DFT results

[hybrid DFT (HSE06)] rhombohedral FrSbO3 [R-3]: calculated layer band gap = 3.88 eV
[hybrid DFT (HSE06)] VBrCl [P3m1]: calculated layer band gap = 4.27 eV
[hybrid DFT (HSE06)] orthorhombic lead sulfide [Pnma]: calculated layer band gap = 2.36 eV
[r2SCAN+rVV10] trigonal SrCaNi3 [P3m1]: calculated layer band gap = 0.00 eV
[r2SCAN+rVV10] monoclinic IrS4 [P21/c]: calculated layer band gap = 0.00 eV
[hybrid DFT (HSE06)] CoF3 [C2/m]: calculated layer band gap = 4.28 eV
[hybrid DFT (HSE06)] monoclinic lithium fluorosulfonate [C2/m]: calculated layer band gap = 8.05 eV
[hybrid DFT (HSE06)] Li2Sn(BO3)2 [P-3]: calculated layer band gap = 5.87 eV